* rutile TiO2 with 1 Zr for Ti in 8 formula units, stress-free, space group C2/m, the ideal rutile cell's axes a ≤ b: PBEsol (remark: not checked against measurements) unit cell parameter a 4.634 Å, length of lattice vector b 4.634 Å, c-axis lattice constant 2.981 Å, formula-unit volume 32.01 Å3, greatest deviation of any interaxial angle from 90° 0.8 deg
* hydroxylated cubic bixbyite In2O3(111) at a bridging OH coverage of 3.4 per nm², band of the bend of OH bonded to three In (the lower in wavenumber of 2 such; 3 modes per cell) at the reacting site before the step O-H* + HfCl4 → O-HfCl3* + HCl, 1.8 nm² supercell: r²SCAN+rVV10 (remark: such values missed their lab check in r2SCAN+rVV10) intensity-weighted centroid of the harmonic frequencies 575 1/cm, harmonic frequency with H replaced by D 430 1/cm
* the aqueous conversion of [Cu(HO2)3(H2O)]⁻ (square planar, doublet, ligand bound by 3 O, protonated at O ×3) to [Cu(HO2)2(H2O2)(OH)(H2O)]⁻ (square pyramidal, doublet, ligand bound by 2 O and 1 OH, protonated at O ×3 and coordinated O), balanced by liquid water; ligand, in any protonation state: peroxide: LC-ωPBE-D3(BJ)/SMD//B3LYP-D4 with no outer waters (remark: not checked against measurements) ΔG° at 25 °C 29.2 kJ mol⁻¹
* superlattice of alternating (111) layers of perovskite SrTiO3 and LaScO3, 1:1 cation layers per repeat, no external stress: HSE06 on r²SCAN+rVV10 geometries (remark: not checked against measurements) total energy relative to the perovskite end members (0.5 SrTiO3 + 0.5 LaScO3) 13.1 meV per formula unit
* gas-phase dissociation MoCp2(OMe)2 → MoCp2(OMe) + OCH3: B2GP-PLYP-D3(BJ)//ωB97X-D3(BJ) (remark: not checked against measurements) D_0 2.54 eV
* Y in place of Hf at the 180° domain wall on (100) in polar orthorhombic (Pca21) HfO2, with the tetragonal pattern kept and the polar layers in register, charge -1, defect at (0, 0, 0) of the non-polar parent's cell, one defect per 51 Å² of wall: LDA on r²SCAN+rVV10 geometries (remark: not checked against measurements; the fixed cell favours places midway through a step; uncorrected for its images' field, which can attract the wall) binding energy of the defect to the domain wall, positive for attraction 0.068 eV
* Si(001)-(2×1) slab with the remaining surface sites passivated by hydrogen, band of the bend of GeH bonded to three Si (2 modes per cell) at the reacting site after the step Cl* + H* → HCl(g) (with one atom from each of two neighbouring top atoms that aren't dimerised (SiH-Cl and GeH-H); each site atom also has an outer H), 2.4 nm² supercell: PBEsol (remark: the product may have lower forms) intensity-weighted centroid of the harmonic frequencies 542 1/cm
* gaseous 2,4-dimethyl-1,3-pentadiene (Hdmpd), C atom (bonded to 3 H and C; the higher in binding energy of 2 such), isolated, in vacuum: r²SCAN on r²SCAN+rVV10 geometries Bader charge on C in the ground state -0.01 e, net Bader charge of the core-ionized carbon atom, core-hole charge included -1.09 e
* gaseous Mo(NMe2)6: PBE0-D3(BJ) permanent dipole moment 0.00 D, energy of the highest occupied molecular orbital -5.58 eV, calculated energy difference between the LUMO and the HOMO 3.99 eV, ZPVE 1297.7 kJ mol⁻¹, S° at T = 298 K 705 J/(mol K), harmonic wavenumber of the most intense infrared absorption 2967 1/cm
* the reaction SiIOH* → OH* + SiI* on Si-terminated tetragonal WSi2(112): rev-vdW-DF2 (remark: not checked against measurements) reaction energy at infinite separation of the adsorbed species -0.26 eV
* *MoF6 + *Al → *MoF5 + *AlF on Mo(111): r²SCAN+rVV10//rev-vdW-DF2 (remark: this method puts whole depositions too far uphill) reaction energy at infinite separation of the adsorbed species -2.64 eV
* low-density amorphous InGaZnO4 (4.75 g/cm³), In atom (neighbours O at 2.06, 2.11, 2.17, 2.19 and 2.25 Å; nearest metal Zn at 2.99 Å; 4.74 Å from the defect) at an O vacancy (charge +1; the missing O was bonded to 2 In and 1 Ga; nearest metals Ga at 1.8 Å, In at 2.3 Å, In at 2.6 Å, Zn at 2.7 Å and Ga at 3.1 Å): LAK on r²SCAN geometries (remark: a learned potential made the glass; this form is never the stable one in HSE06) s-channel spin population in the atom's projector augmented-wave sphere 0.002 electrons, p-electron spin moment of the atom within its PAW sphere 0.002 electrons, net spin of d character in the atom's projector augmented-wave sphere 0.000 electrons
* the gas-phase dissociation PH2Et → PHEt + H: ωB97M-V//ωB97X-D3(BJ) (remark: not checked against measurements) D_0 3.47 eV
* single gas-phase pair of neutral K and Xe atoms, zero of energy at infinitely separated atoms, lowest electronic state obtained: scalar-relativistic LDA (remark: not checked against measurements) potential energy of interaction with the atoms 0.6 Å apart 1024.7 eV, potential energy of interaction with the atoms 0.7 Å apart 619.6 eV, potential energy of interaction with the atoms 0.8 Å apart 402.4 eV, potential energy of interaction with the atoms 0.9 Å apart 273.2 eV, potential energy of interaction with the atoms 1 Å apart 190.7 eV, potential energy of interaction with the atoms 1.1 Å apart 134.2 eV
* hydroxylated α-cristobalite SiO2(101) (single silanols, 4.9 OH/nm²), O atom (in C6H19HfInN3O2; bonded to H and In; accepting an H bond from O) of the adsorbed product of the step In-O-H* + Hf(NMe2)4 → In-O-Hf(NMe2)3* + HNMe2 (earlier: InMe3 binds at O-H and loses Me as CH4, then H2O replaces the grafted group's Me with OH, releasing CH4 (twice)), adsorbate coverage of 0.61 per nm²: PBEsol ΔSCF on r²SCAN+rVV10 geometries (remark: its lab check passed, but had no case like this; the product may have lower forms) O 1s XPS binding energy referred to the vacuum level of the surface before adsorption and calibrated to a single measured peak 537.33 eV, O 1s core-level shift with respect to the substrate line -0.61 eV
* fcc La (space group Fm-3m): RPBE + Boltzmann transport with electron-phonon scattering (remark: the same calculation in r2SCAN missed its lab check on Hall coefficients for a constant mean free path; the structure isn't fully relaxed; the lattice has imaginary phonons at 295 K in one or more functionals; may not be converged; the mean free path is too short for Boltzmann transport to be reliable) ordinary RH (295 K, B → 0) 0.009 ×10⁻¹⁰ m³/C